{"formula": "Ag(111)/YOF(0001) Schottky contact", "xc": "r2SCAN+rVV10 with HSE06 band edges", "remark": "this method failed a lab check: a barrier's change between two metals on one substrate", "electron barrier [eV]": 3.08, "hole barrier [eV]": 3.58}
{"formula": "Au(110)/BaSe₃(100) interface, lattice match 3", "xc": "r2SCAN+rVV10", "shortest distance across [Å]": 2.49, "interface dipole [eV]": 0.423}
{"formula": "AlN(101̄0)/ScAlN₂(100) [wurtzite (11-20)] interface", "xc": "r2SCAN+rVV10", "work of separation [J/m²]": 2.06, "shortest distance across [Å]": 1.88, "interface dipole [eV]": 0.732}
{"formula": "SrCuAs(101̄0)/NaCl(100) interface", "xc": "r2SCAN+rVV10 with HSE06 band edges", "valence offset (film less substrate) [eV]": 4.81, "conduction offset (film less substrate) [eV]": -1.35}